Computed values

| Compound | Space group | Case | Functional | Result |
|---|---|---|---|---|
| Sc4SiTe3 | I4/mmm | I substituting for Te (site 1 of 2), 1 in 15 | LDA | density of states within about 0.4 eV of the Fermi energy 0.515 states/eV per atom |
| Pb3Sn2S4Se | Imm2 | neutral Sn vacancy (site 2 of 2), 30-atom cell | HSE06 | average outward breathing displacement of the defect's nearest neighbours 0.200 Å; largest displacement of a host atom 0.318 Å |
| MnHfF<sub>6</sub> | R-3, No. 148 | (10-10) facet, 8.3 Å slab | r²SCAN | calculated bandgap 3.19 eV |
| CoPt8 | I4/mmm | - | r²SCAN | cell length a 8.307 Å; c-axis lattice parameter 3.898 Å; theoretical density 20.00 g/cm^3; mean NN distance 2.717 Å; minimum nearest-neighbour distance 2.699 Å |